First-principles data

compound	space group	system	functional	result	experimental value
ordered Hf0.75Zr0.25Se2	-	2D sheet	PBEsol	ionization energy 5.48 eV	-
ordered Ge0.25Si0.75O2	Immm, No. 71	(010) facet, d_slab = 9.1 Å	PBE	surface energy 1.10 J/m2	-
ordered In0.8Al0.2P	R3m, No. 160	-	PET-OMat-S (machine-learned potential)	volume 25.2 Å³/atom	-
HfSnS2Se2	P3m1, No. 156	neutral vacant Sn site, 24 atoms/cell	PBE+D3(BJ)	mean outward shift of the defect site's first shell of neighbours -0.204 Å; largest shift of a host atom 1.160 Å	-
Na2MoO4	Fd-3m	-	HSE06@PBE	theoretical widest gap near the Fermi level 6.290 eV; theoretical gap between filled and empty levels 6.290 eV	optical gap 4.57 eV (absorption edge from [F(R)hv]^2 plot, UV-Vis diffuse reflectance)
InB2P2As	I-4m2	C substituting for P, 1 in 10	PBEsol	lattice constant a 3.432 Å; lattice constant c 15.87 Å; mean distance from the doped site to its 2 nearest neighbours 1.636 Å; change in volume per atom -3.470 %	-
ordered W0.5Mo0.5S1.75Se0.25	Pm, No. 6	-	PBE+D3(BJ)	lattice constant a 5.482 Å; lattice constant b 3.168 Å; lattice constant c 12.20 Å	-
HfRu	-	film with its surfaces parallel to the (110) planes, ~9 Å thick	PBEsol	lattice constant a 3.203 Å; lattice constant b 4.529 Å; mean distance to the nearest neighbour 2.712 Å; height between the outermost atoms 6.826 Å	-